## Y4Zr3O12 (P-1)
r²SCAN results
bulk/shear modulus ratio: 2.08
speed of sound (longitudinal): 7.16 km/s
transverse acoustic velocity: 3.88 km/s
mean sound speed: 4.33 km/s
Debye temperature (ΘD): 544 K
minimum lattice thermal conductivity: 1.5 W m⁻¹ K⁻¹

## Au3Ga2Al (Pmmn)
r²SCAN results
absorptive part of the interband relative permittivity at 0.5 eV: 56
absorptive part of the interband relative permittivity at 0.75 eV: 48
absorptive part of the interband relative permittivity at 1 eV: 45
absorptive part of the interband relative permittivity at 1.25 eV: 41
absorptive part of the interband relative permittivity at 1.5 eV: 34
absorptive part of the interband relative permittivity at 2 eV: 30

## CaNbF6 (C2)
r²SCAN results
CBM effective mass: 29.00 mₑ

## CaNiGeH (P4/nmm)
r²SCAN results
C_abs/V of a small sphere in water (400–700 nm): 25 μm²/μm³
C_abs/V of a small sphere in water (700–1350 nm): 8.0 μm²/μm³